First-principles data

r2SCAN+U gives LiFe(PO4)F in P-1 a theoretical least direct gap of 2.62 eV.
r²SCAN gives F6 La1 Lu1 in #31 a theoretical least direct gap of 7.00 eV.
HSE06 gives PbF4 in I4/mmm a theoretical least direct gap of 4.24 eV.
r2SCAN+U gives F4 Na1 Ni1 in #36 a theoretical least direct gap of 0.87 eV.
r²SCAN gives Cs2Cd3Sn2 in R-3m (no spin) a theoretical least direct gap of 0.93 eV.
HSE06 gives La3 O6 Sc1 in #148 a theoretical least direct gap of 5.63 eV, a density of 5.64 g/cm³ and an energy above competing phases of 32 meV/atom.
HSE06 predicts that Ag3 Se8 Sn2 Y3 in #166 has a theoretical least direct gap of 0.73 eV.
HSE06 gives Br6 Hg3 Te1 in #1 a theoretical least direct gap of 1.92 eV.
HSE06 predicts that Ac2 O2 S3 Sn1 in #62 has a theoretical least direct gap of 2.96 eV.
HSE06 gives Bi2 Co1 Mn1 O6 in #146 a theoretical least direct gap of 2.35 eV and a density of 8.67 g/cm³.
HSE06 predicts that CsSnSbSe3 in R3m has a theoretical least direct gap of 1.33 eV.
HSE06 gives Ba1 Cs1 F3 in #63 a theoretical least direct gap of 7.96 eV.
r2SCANh gives CrAs2O7 in P1 a theoretical least direct gap of 1.39 eV and a density of 4.42 g/cm³.
HSE06 gives Cs4V2O7 in C2/m a theoretical least direct gap of 5.16 eV.
HSE06 gives Br5 Cs3 Hg1 in #140 a theoretical least direct gap of 3.55 eV.
HSE06 gives Fe2 Mn1 Se3 Te1 in #1 a theoretical least direct gap of 1.70 eV.
HSE06 gives Al2 Be2 Ca1 P4 in #164 a theoretical least direct gap of 1.91 eV.
optB86b-vdW predicts that F5 I1 Pb1 Sn2 in #8 has a theoretical least direct gap of 2.63 eV.
HSE06 gives copper(II) hexafluorotitanate in #2 a theoretical least direct gap of 4.59 eV.
r2SCAN+rVV10 predicts that Ge1 H2 Mg1 O4 in #14 has a theoretical least direct gap of 4.10 eV.
HSE06 predicts that double perovskite Sr₂CoTeO₆ has a theoretical least direct gap of 3.16 eV.
r²SCAN predicts that Zn3Ga2Te2O12 in C2 has a theoretical least direct gap of 2.64 eV.
PBE predicts that Ca1 Cs1 Sb1 in #129 has a theoretical least direct gap of 1.76 eV.
HSE06 predicts that Bi4 Li3 Rh3 in #225 has a theoretical least direct gap of 0.31 eV.